DFT results

Compound & Space group & Method & Result & experiment \\
\hline
NaSrBe2Ge2 & P6_3/mmc, #194 & DFT (PBEsol) & logarithmically averaged phonon energy ħω_log 20.2 meV; intrinsic London penetration depth 63 nm; clean-limit coherence length 431 nm; relative spread of the superconducting gap Δk across the Fermi surface 108 %; λ⟨ω²⟩ 485 meV² & - \\
SrPtSe2 & P4/mbm, #127 & hybrid DFT (HSE06) & calculated band gap 1.32 eV & - \\
YCuAl & P-62m, #189 & DFT (r2SCAN) & density 5.22 g cm⁻³; energy relative to competing phases -49 meV atom⁻¹; E_coh 4.35 eV/atom; DOS at the Fermi level 0.60 per eV per atom & - \\
rock salt EuS & - & DFT (r2SCAN) & enthalpy of formation -2.46 eV/atom & formation enthalpy -106.7 kcal/mol (298 K) \\